We ran optPBE-vdW on C$_6$H$_6$Se$_6$ (P2$_1$/c, #14) and found that its CBM effective mass is 2.03 m0.